## wurtzite aluminium nitride in P63mc, #186, Mn replacing Al, μ_tot(q = +1) = 3 μB, μ_tot(q = 0) = 4 μB
r²SCAN results
remark: such values missed their lab check
relaxation energy (charge +1, from the geometry of charge 0): 0.70 eV
Huang Rhys factor (charge +1, from the geometry of charge 0): 9.1
effective phonon energy (charge +1, along the +1/0 configuration coordinate): 68 meV
relaxation energy (charge 0, from the geometry of charge +1): 0.78 eV
Huang Rhys factor (charge 0, from the geometry of charge +1): 10
effective phonon energy (charge 0, along the +1/0 configuration coordinate): 69 meV

## hexagonal gallium mononitride, complex formed by Ge replacing Ga and a N interstitial, μ_tot(q = +2) = 2 μB, μ_tot(q = +1) = 1 μB
r²SCAN results
remark: the pair isn't bound at some charges; such values missed their lab check
relaxation energy (charge +2, from the geometry of charge +1): 0.72 eV
Huang Rhys factor (charge +2, from the geometry of charge +1): 17
effective phonon energy (charge +2, along the +2/+1 configuration coordinate): 38 meV
relaxation energy (charge +1, from the geometry of charge +2): 0.77 eV
Huang Rhys factor (charge +1, from the geometry of charge +2): 17
effective phonon energy (charge +1, along the +2/+1 configuration coordinate): 41 meV

## zincblende carborundum, Si interstitial, μ_tot(q = +1) = 1 μB, μ_tot(q = 0) = 0 μB
r²SCAN results
remark: one charge is never the lowest (negative U); such values missed their lab check
relaxation energy (charge +1, from the geometry of charge 0): 0.28 eV
Huang Rhys factor (charge +1, from the geometry of charge 0): 3.8
effective phonon energy (charge +1, along the +1/0 configuration coordinate): 63 meV
relaxation energy (charge 0, from the geometry of charge +1): 0.26 eV
Huang Rhys factor (charge 0, from the geometry of charge +1): 3.7
effective phonon energy (charge 0, along the +1/0 configuration coordinate): 60 meV

## elemental silicon-I, complex formed by a substitutional B impurity and a substitutional Ga impurity, μ_tot(q = 0) = 0 μB, μ_tot(q = -1) = 1 μB
HSE results
remark: the spin is unsure; from an extrapolated curve; such values missed their lab check
relaxation energy (charge 0, from the geometry of charge -1): 0.20 eV
Huang Rhys factor (charge 0, from the geometry of charge -1): 16

## zinc-blende GaP in F-43m, Ga on P's site, net spin 2 μB at charge 0 and 1 μB at charge -1
HISS results
remark: the spin is unsure; such values missed their lab check
relaxation energy (charge 0, from the geometry of charge -1): 0.29 eV
Huang Rhys factor (charge 0, from the geometry of charge -1): 14
effective phonon energy (charge 0, along the 0/-1 configuration coordinate): 20 meV
relaxation energy (charge -1, from the geometry of charge 0): 0.34 eV
Huang Rhys factor (charge -1, from the geometry of charge 0): 14
effective phonon energy (charge -1, along the 0/-1 configuration coordinate): 24 meV

## β-Ga2O3 in C2/m, Au on Ga's site, on the Ga site with 6 O neighbours at a mean 2.00 Å, net spin 0 μB at charge +2 and 1 μB at charge +1
r²SCAN results
remark: such values missed their lab check
relaxation energy (charge +2, from the geometry of charge +1): 1.03 eV
Huang Rhys factor (charge +2, from the geometry of charge +1): 20
effective phonon energy (charge +2, along the +2/+1 configuration coordinate): 45 meV
relaxation energy (charge +1, from the geometry of charge +2): 1.14 eV
Huang Rhys factor (charge +1, from the geometry of charge +2): 26
effective phonon energy (charge +1, along the +2/+1 configuration coordinate): 38 meV

## C in Fd-3m, Li on C's site, net spin 2 μB at charge -1 and 1 μB at charge -2
HISS results
remark: such values missed their lab check
relaxation energy (charge -1, from the geometry of charge -2): 0.20 eV
Huang Rhys factor (charge -1, from the geometry of charge -2): 2.4
effective phonon energy (charge -1, along the -1/-2 configuration coordinate): 82 meV
relaxation energy (charge -2, from the geometry of charge -1): 0.21 eV
Huang Rhys factor (charge -2, from the geometry of charge -1): 2.5
effective phonon energy (charge -2, along the -1/-2 configuration coordinate): 83 meV

## alpha-quartz silicon(IV) oxide, complex formed by C replacing O and an O-site vacancy, μ_tot(q = +2) = 0 μB, μ_tot(q = +1) = 1 μB
HSE results
remark: an unsure charge correction; such values missed their lab check
relaxation energy (charge +2, from the geometry of charge +1): 1.09 eV
Huang Rhys factor (charge +2, from the geometry of charge +1): 26
effective phonon energy (charge +2, along the +2/+1 configuration coordinate): 32 meV
relaxation energy (charge +1, from the geometry of charge +2): 1.32 eV
Huang Rhys factor (charge +1, from the geometry of charge +2): 29
effective phonon energy (charge +1, along the +2/+1 configuration coordinate): 37 meV

## ferroelectric orthorhombic hafnium(IV) oxide, Sr replacing Hf, μ_tot(q = +1) = 1 μB, μ_tot(q = 0) = 0 μB
DD-r²SCAN results
remark: the same atoms are lower as another defect; from an extrapolated curve; such values missed their lab check
relaxation energy (charge +1, from the geometry of charge 0): 1.26 eV
Huang Rhys factor (charge +1, from the geometry of charge 0): 38

## alpha-Al2O3 in R-3c, interstitial Mo, net spin 1 μB at charge +5 and 2 μB at charge +4
r²SCAN results
remark: the same atoms are lower as another defect; an unsure charge correction; one charge would lose its carrier to a band; such values missed their lab check
relaxation energy (charge +5, from the geometry of charge +4): 0.96 eV
Huang Rhys factor (charge +5, from the geometry of charge +4): 11
effective phonon energy (charge +5, along the +5/+4 configuration coordinate): 75 meV
relaxation energy (charge +4, from the geometry of charge +5): 1.03 eV
Huang Rhys factor (charge +4, from the geometry of charge +5): 12
effective phonon energy (charge +4, along the +5/+4 configuration coordinate): 77 meV

## monoclinic zirconium(IV) oxide in P21/c, #14, Cu replacing Zr, μ_tot(q = +1) = 2 μB, μ_tot(q = 0) = 1 μB
HISS results
remark: the same atoms are lower as another defect; such values missed their lab check
relaxation energy (charge +1, from the geometry of charge 0): 1.20 eV
Huang Rhys factor (charge +1, from the geometry of charge 0): 34
effective phonon energy (charge +1, along the +1/0 configuration coordinate): 30 meV
relaxation energy (charge 0, from the geometry of charge +1): 1.17 eV
Huang Rhys factor (charge 0, from the geometry of charge +1): 29
effective phonon energy (charge 0, along the +1/0 configuration coordinate): 34 meV

## HfZrO4 in Pc, vacancy of O next to a vacancy of Zr, on the O site with 2 Hf + 2 Zr neighbours at a mean 2.19 Å, net spin 0 μB at charge +2 and 1 μB at charge +1, in a metastable form at charge +1
HISS results
remark: a lower electronic state was found; such values missed their lab check
relaxation energy (charge +2, from the geometry of charge +1): 3.20 eV